Computed values

Compound	Space group	Case	Method	Remark	Result
Mg2Ti4CN	P-3m1	-	PBEsol	-	density of states within about 0.4 eV of the Fermi level 0.710 states/eV per atom
ordered Cd$_{0.875}$Zn$_{0.125}$Se$_{0.625}$Te$_{0.375}$	Pm	neutral zinc-on-tellurium antisite (ZnTe) (site 3 of 3), 32-atom supercell, referenced to the pure elements	SCAN+rVV10	doubtful: it includes the strain energy of another functional's geometry	defect formation energy 3.07 eV
Pd$_{3}$AgS$_{4}$	P4$_{2}$/m	neutral native sulfur interstitial (S$_{\mathrm{i}}$), 32-atom supercell, referenced to the pure elements	PBEsol	-	defect formation energy 1.35 eV
FeCuO	P4/nmm	(1 1 0) surface, film thickness 8.0 Å	HSE06	not the ground state	theoretical band gap 0.00 eV
Sr$_{3}$V$_{2}$O$_{8}$	R$\bar{3}$m	molybdenum at the vanadium position (Mo$_{\mathrm{V}}$), 1 out of 4	r2SCAN	-	substitution energy 3.30 eV
HfSn$_{2}$S$_{3}$Se$_{3}$	R3	-	HSEsol	doubtful	hole mass (harmonic mean over directions) 0.391 m_e
Ba$_{3}$PtO$_{4}$	I4/mmm	neutral platinum vacancy (VPt), 32 atoms per supercell	mBEEF	-	net spin moment of the cell 2 μB; largest spin moment on one atom 0.434 μB
La2YSn	P4/mmm	neutral Y vacancy, 32-atom cell	optB88-vdW	-	density of states within about 0.4 eV of the Fermi level 1.199 states/eV per atom